* α-quartz SiO2 in P3221: DFT (r2SCAN) (remark: doubtful: it includes the strain energy of another functional's geometry) total-energy difference E − E_I4/mmm -16.32 meV/atom
* tetragonal CsAgO in I4/mmm, #139, initial symmetry I-4m2: MACE-MPA-0 (machine-learned potential) total-energy difference E − E_I4/mmm 0.00 meV/atom
* cubic NaAgO in F-43m, #216: LAK (remark: doubtful: it includes the strain energy of another functional's geometry) total-energy difference E − E_I4/mmm 274.2 meV/atom
* B2 lithium chloride: DFT (LDA) total-energy difference E − E_I4/mmm 207.2 meV/atom
* orthorhombic BaS2 (barium disulfide) in Cmce, #64: DFT (r2SCAN) (remark: doubtful: it includes the strain energy of another functional's geometry) total-energy difference E − E_I4/mmm -20.28 meV/atom
* monoclinic Nb2O5 (niobia) in P2/m, #10: DFT (PBEsol) total-energy difference E − E_I4/mmm -121.4 meV/atom
* Ta2O5 in Pmmn: RPBE (remark: doubtful: it includes the strain energy of another functional's geometry) total-energy difference E − E_I4/mmm -73.80 meV/atom
* tetragonal RbAgO in I4/mmm, #139, initial symmetry I-4m2: r2SCAN+D3(BJ) (remark: doubtful: it includes the strain energy of another functional's geometry) total-energy difference E − E_I4/mmm 0.01 meV/atom
* Cu in Cmcm: GFN1-xTB (tight binding) total-energy difference E − E_I4/mmm 27.93 meV/atom
* dhcp palladium: EAM (force field) (remark: doubtful) total-energy difference E − E_I4/mmm -24.29 meV/atom
* tetragonal AgIn2 in I4/mmm, #139, initial space group Fmmm, No. 69: WC (remark: doubtful: it includes the strain energy of another functional's geometry) total-energy difference E − E_I4/mmm 0.36 meV/atom
* calcium acetylide-III in C2/m, #12: PET-OMat-S (machine-learned potential) total-energy difference E − E_I4/mmm 1.01 meV/atom
* orthorhombic H (hydrogen) in Cmce, #64: DFT (LDA) (remark: doubtful: it includes the strain energy of another functional's geometry) total-energy difference E − E_I4/mmm -2.39 meV/atom
* Sn in Fm-3m: LDA+SOC (remark: doubtful: the k-mesh, or the interpolation on it, may be too coarse) total-energy difference E − E_I4/mmm 20.32 meV/atom
* HgI in Fm-3m: rSCAN (remark: doubtful: it includes the strain energy of another functional's geometry) total-energy difference E − E_I4/mmm 211.2 meV/atom
* fcc Ca in Fm-3m: MEAM (force field) (remark: doubtful) total-energy difference E − E_I4/mmm -26.20 meV/atom
* cubic HgCl (dimercury dichloride) in Pm-3m, #221: PET-OMat-S (machine-learned potential) (remark: doubtful: it includes the strain energy of another functional's geometry) total-energy difference E − E_I4/mmm 456.7 meV/atom
* monoclinic Bi4Ti3O12 (BIT) in C2/m, #12: DFT (PBE) total-energy difference E − E_I4/mmm -26.59 meV/atom
* tetragonal RbCuO in I4/mmm, #139, initial symmetry I4/m: MACE-MPA-0 (machine-learned potential) total-energy difference E − E_I4/mmm 0.00 meV/atom
* hexagonal HgBr (mercury(I) bromide) in P6_3mc, #186: rSCAN (remark: doubtful: it includes the strain energy of another functional's geometry) total-energy difference E − E_I4/mmm 390.4 meV/atom
* cubic NaSn2 in Fd-3m, #227: SevenNet-0 (machine-learned potential) total-energy difference E − E_I4/mmm 109.7 meV/atom
* rhombohedral BaC2 (barium acetylide) in R-3m, #166: DFT (PBE) total-energy difference E − E_I4/mmm 79.54 meV/atom